{"formula": "Pt2Si", "sg": "I4/mmm", "case": "O substituting for Pt in an off-center position", "xc": "LAK + defect scattering theory", "remark": "not checked against measurements; spin-orbit coupling would change it", "direction-averaged residual resistivity per atomic percent in the dilute limit [μΩ cm per at.%]": 12.5}
{"formula": "ScSi", "sg": "Cmcm", "case": "Si substituting for Sc in an off-center position", "xc": "RPBE + defect scattering theory", "remark": "not checked against measurements", "direction-averaged residual resistivity per atomic percent in the dilute limit [μΩ cm per at.%]": 40.5}
{"formula": "Al3Sc", "sg": "Pm-3m", "case": "Zr substitutional on Sc (Zr(Sc))", "xc": "r²SCAN + defect scattering theory", "remark": "not checked against measurements", "Δρ0/c in the dilute limit [μΩ cm per at.%]": 1.68}
{"formula": "Nb", "sg": "Im-3m", "case": "substitutional Ir (Ir(Nb))", "xc": "PBEsol + defect scattering theory", "Δρ0/c in the dilute limit [μΩ cm per at.%]": 1.83}
{"formula": "Al3Ir", "sg": "P63/mmc", "case": "Cl substituting for Al in an off-center position, Al site, Wyckoff 2b", "xc": "RPBE + defect scattering theory", "remark": "not checked against measurements; the lattice has imaginary phonons in one or more functionals", "direction-averaged residual resistivity per atomic percent in the dilute limit [μΩ cm per at.%]": 88.1}
{"formula": "RuAl", "sg": "Pm-3m", "case": "Ag on Al's site", "xc": "LAK + defect scattering theory", "remark": "not checked against measurements", "Δρ0/c in the dilute limit [μΩ cm per at.%]": 7.13}
{"formula": "Rh₂Si", "sg": "Pnma", "case": "Cl incorporated on the Rh sublattice, Rh 4c site with nearest-neighbor Si at 2.39 Å", "xc": "PBEsol + defect scattering theory", "remark": "not checked against measurements; another form has nearly the same energy", "direction-averaged residual resistivity per atomic percent in the dilute limit [μΩ cm per at.%]": 61.9}
{"formula": "MoSi2", "sg": "I4/mmm", "case": "interstitial P", "xc": "RPBE + defect scattering theory", "remark": "not checked against measurements; only the initial slope, as a whole at.% may add far less; may not be converged with the cell's size", "direction-averaged residual resistivity per atomic percent in the dilute limit [μΩ cm per at.%]": 272}